Simulation summary

| Formula | Symmetry | Theory | Result |
|---|---|---|---|
| α-GaO(OH) | Pnma | r²SCAN | absolute value of the nuclear quadrupole coupling constant of hydrogen 0.194 MHz; highest-frequency H NQR line 0.146 MHz |
| NiIr<sub>6</sub>Ga<sub>5</sub> | Immm, No. 71 | r²SCAN | average Ni Bader charge 0.41 e; average Ir Bader charge -0.82 e; average Ga Bader charge 0.91 e |
| RbBa<sub>2</sub>ReO<sub>6</sub> | P2<sub>1</sub>/c, No. 14 | r²SCAN with spin–orbit coupling | valence-band spin splitting 0.00 meV; valence-band spin-splitting constant 0.00 eV Å; spin-splitting energy ΔE (CB) 0.00 meV; CB spin-splitting coefficient α 0.00 eV Å |
| Mg<sub>2</sub>FePd<sub>9</sub> | P4/mmm, No. 123 | r²SCAN | Fe magnetic moment 3.54 Bohr magnetons |
| C13H19AlCl2N2 | C2/c | r²SCAN+rVV10 | average volume per atom 10.3 A^3/atom |
| IrIn6Cl10 | P-1 | r²SCAN+rVV10 | In 5s contribution to N(E<sub>F</sub>) in states per eV per In atom 0.15; In 5p contribution to N(E<sub>F</sub>) in states per eV per In atom 0.094; Ir 5d contribution to N(E<sub>F</sub>) in states per eV per Ir atom 0.019; Cl 3p contribution to N(E<sub>F</sub>) in states per eV per Cl atom 0.088 |
| Ca2Ni2Zn15 | R-3m | r²SCAN | maximum ρλ over the transport axes 20.1 ×10⁻¹⁶ Ω m² |
| InHfSbO<sub>6</sub> | P-31c, No. 163 | r²SCAN | E<sub>hull</sub> 107 meV per atom; cohesive energy E<sub>c</sub> 5.46 eV per atom; calculated density 7.62 g/cm³; SOC-corrected formation energy -2.303 eV per atom |
| Ca<sub>3</sub>Zn<sub>2</sub> | P4<sub>2</sub>/mnm, No. 136 | r²SCAN | Ca 3d contribution to N(E<sub>F</sub>) in states per eV per Ca atom 0.49; Zn 3d contribution to N(E<sub>F</sub>) in states per eV per Zn atom 0.004 |
| Tl2NiInF6 | Fm-3m | r²SCAN+U shifted to the HSE06 gap | long-wavelength refractive index 2.10; high-frequency relative permittivity 4.42; refractive index at a wavelength of 589 nm 2.48; lowest photon energy with direct absorption coefficient α<sub>dir</sub> ≥ 1 μm⁻¹ 2.45 eV; theoretical energy difference ΔE (absorption onset minus band gap) 1.47 eV; lowest photon energy with direct absorption coefficient α<sub>dir</sub> ≥ 10 μm⁻¹ 2.47 eV |
| La<sub>11</sub>Co<sub>5</sub>In | C2/m, No. 12 | r²SCAN | number of electrons in occupied 5d states per La atom 2.3; mean energy of the filled lanthanum 5d states measured from the Fermi level -1.57 eV; number of electrons in occupied 4f states per La atom 0.2; mean energy of the filled lanthanum 4f states measured from the Fermi level -1.36 eV; number of electrons in occupied 3d states per Co atom 7.9; mean energy of the filled cobalt 3d states measured from the Fermi level -1.64 eV |
| CaYIn | P3m1, No. 156 | r²SCAN | optical reflectivity R at 450 nm 40 %; optical reflectivity R at 550 nm 45 %; optical reflectivity R at 633 nm 51 %; optical reflectivity R at 650 nm 52 % |
| LaRu<sub>4</sub>B<sub>4</sub> | P4<sub>2</sub>/n, No. 86 | r²SCAN | elastic tensor component C<sub>11</sub> 335 GPa; elastic tensor component C<sub>12</sub> 174 GPa; elastic tensor component C<sub>13</sub> 172 GPa; elastic tensor component C<sub>33</sub> 422 GPa; elastic tensor component C<sub>44</sub> 115 GPa; elastic tensor component C<sub>66</sub> 110 GPa |
| Cs2K2TeO5 | P42/mnm | r²SCAN | hole effective mass along c 23 m0 |
| Si<sub>2</sub>H<sub>6</sub>S | Pbcn, No. 60 | r²SCAN+rVV10 | electron band mass 1.10 m0 |
| Co(H<sub>3</sub>PO<sub>4</sub>)<sub>2</sub>(H<sub>2</sub>PO<sub>4</sub>)<sub>2</sub> | P-1, No. 2 | r²SCAN+U+rVV10 | electric field gradient (EFG) V<sub>zz</sub> at cobalt nuclei 8.91 ×10²¹ V/m²; (V<sub>xx</sub> − V<sub>yy</sub>)/V<sub>zz</sub> at the Co site 0.99; absolute value of the nuclear quadrupole coupling constant of cobalt 90.5 MHz; highest-frequency Co NQR line 17.4 MHz |
| Sc<sub>2</sub>WRu<sub>5</sub>B<sub>2</sub> | P4/mbm, No. 127 | r²SCAN | average QTAIM atomic volume of Sc 9.7 Å^3; average QTAIM atomic volume of W 14.4 Å^3; average QTAIM atomic volume of Ru 16.8 Å^3; average QTAIM atomic volume of B 8.0 Å^3 |
| HfCr<sub>6</sub>Ge<sub>6</sub> | Amm2, No. 38 | r²SCAN | nearest-neighbour Cr–Cr distance 2.50 angstrom; Cr–Ge nearest-neighbor distance 2.53 angstrom; nearest-neighbour Ge–Ge distance 2.63 angstrom; Hf–Ge nearest-neighbor distance 2.81 angstrom |
| CsLaIn2Br6 | R3 | r²SCAN+rVV10 | hole effective mass in the ab plane 2.2 m0; hole effective mass along c 8.5 m0 |
| LiCeF<sub>4</sub> | I4<sub>1</sub>/a, No. 88 | HSE | theoretical electronic band gap 4.75 eV |
| Nb<sub>4</sub>C<sub>2</sub>AsP | P-6m2, No. 187 | r²SCAN | number of electrons in occupied 4p states per As atom 3.6; mean energy of the filled arsenic 4p states measured from the Fermi level -4.09 eV; number of electrons in occupied 3p states per P atom 3.6; mean energy of the filled phosphorus 3p states measured from the Fermi level -4.24 eV |
| UCs2F6 | P-3m1 | r²SCAN+U | formation enthalpy -3.60 eV per atom |
| MnVF<sub>4</sub> | Cmmm, No. 65 | r²SCAN+U | electron band mass 0.56 m0 |
| Y<sub>2</sub>MgIr | P4/mmm, No. 123 | r²SCAN | CIE 1976 lightness 75; a* (CIELAB colour) 0.00; b* coordinate in CIELAB colour space 0.00; C*<sub>ab</sub> 0.00 |
| Fe<sub>10</sub>OF<sub>19</sub> | Amm2, No. 38 | r²SCAN+U | VBM offset between the two spin channels 0.11 eV; spin splitting between the conduction band edges 2.23 eV |
| CaPtSi | P2<sub>1</sub>/c, No. 14 | r²SCAN | unscreened plasma energy of the conduction electrons 2.68 eV; lowest bare plasma energy over all polarisations 2.04 eV; lowest plasmon energy 14.53 eV; −ε<sub>1</sub>/ε<sub>2</sub> at 633 nm 0.10; solar absorptance of an opaque sample 47 %; visible transmittance T<sub>vis</sub> at a film thickness of 10 nm 28 % |
| Y5AgAu4 | P4/mmm | r²SCAN | interband imaginary permittivity ε″ at 3 eV 6.2; interband imaginary permittivity ε″ at 5 eV 6.5 |
| V<sub>2</sub>S<sub>3</sub> | P-1, No. 2 | r²SCAN | average volume per atom 17.2 A^3/atom |
| FrLiMgTe<sub>2</sub> | I-4m2, No. 119 | HSE | theoretical lowest direct bandgap 3.16 eV; theoretical band-gap energy (incl. SOC) 2.85 eV; theoretical spin-orbit-corrected direct band-gap energy 2.85 eV |
| C<sub>16</sub>H<sub>14</sub>FeN<sub>5</sub>O<sub>3</sub>S | P-1, No. 2 | r²SCAN+rVV10 | formation enthalpy -0.10 eV per atom |
| TlCa<sub>2</sub>ScBr<sub>8</sub> | P2/m, No. 10 | r²SCAN+rVV10 | electric field gradient (EFG) V<sub>zz</sub> at scandium nuclei 2.59 ×10²¹ V/m²; (V<sub>xx</sub> − V<sub>yy</sub>)/V<sub>zz</sub> at the Sc site 0.36; absolute value of the nuclear quadrupole coupling constant of scandium 13.8 MHz; highest-frequency Sc NQR line 2.91 MHz |
| MgCu2P4 | Fddd | r²SCAN | Pugh's ratio B/G 2.05; v<sub>l</sub> 6.19 km/s; transverse elastic wave velocity v<sub>t</sub> 3.36 km/s; mean sound velocity v<sub>m</sub> 3.75 km/s; Θ<sub>D</sub> 438 K; κ<sub>ph</sub>,min 1.1 W/mK |